According to r2SCAN, BaPd₅Sb₃ in Cmcm, orthorhombic has a formation enthalpy of -0.69 eV per atom.

According to r2SCAN, Na₂LiAg₃Cl₆ in C2/m, monoclinic has a formation enthalpy of -1.35 eV per atom.

According to r2SCAN, Li₂TiS₃ in C2/m, monoclinic has a shear modulus of 37.1 GPa, an elastic modulus (E) of 90.6 GPa, a Poisson's ratio of 0.22, a ρ of 2.66 g/cc, a bulk modulus of elasticity of 53.6 GPa and a universal anisotropy index A^U of 0.19.

At the r2SCAN level, Nb₂Fe₃Ru in P6₃/mmc, hexagonal shows a maximum local spin magnetic moment μ_spin within a sphere of 2.62 Bohr magnetons and an E(best non-AM order) − E(best AM order) of -170 meV per magnetic atom.

At the r2SCAN level, barium lanthanum indate in P2₁/c, monoclinic shows a volume per atom of 16.3 Å^3/atom.

According to r2SCAN, PdAgZn2 in P4/mmm (remark: metallic, and in good metals electrons carry most of the heat) has a Pugh ratio (K/G) of 4.72, a longitudinal sound velocity of 4.09 km/s, a speed of sound (transverse waves) of 1.66 km/s, an average acoustic velocity of 1.88 km/s, a characteristic Debye temperature Θ of 229 K and a κ_L,min of 0.69 W m⁻¹ K⁻¹.

At the r2SCAN level, LaAg₈In₃ in P3m1, trigonal shows a lanthanum 5d occupation number per atom of 2.3, a La 5d-band center vs. E_F (occupied states) of -2.56 eV, a lanthanum 4f occupation number per atom of 0.2, a La 4f-band center vs. E_F (occupied states) of -2.00 eV, a silver 4d occupation number per atom of 9.8 and an Ag 4d-band center vs. E_F (occupied states) of -4.97 eV.

According to r2SCAN+rVV10, KTl₃Np₂Te₆ in C2/m, monoclinic has a g(E_F) of 0.36 per eV per atom.

At the HSE06 level, ruthenium tetroxide in C2/c, monoclinic shows a calculated electronic band gap of 3.54 eV.

At the r2SCAN level, LaRuGeF in P4/nmm, tetragonal shows a reflectance at 450 nm of 33 %, a reflectance at 550 nm of 41 %, a reflectance at 633 nm of 42 % and a reflectance at 650 nm of 41 %.

According to r2SCAN, Ni3AgZn4 in R-3m has a lightness (L*) of 75, a redness (a*) of 4, a CIELAB yellow-blue coordinate b* of 15 and a chroma C* of 15.

According to r2SCAN+rVV10, Y₃SbS in Pnma, orthorhombic has a sulfur 3p occupation number per atom of 4.5 and a S 3p-band center vs. E_F (occupied states) of -5.31 eV.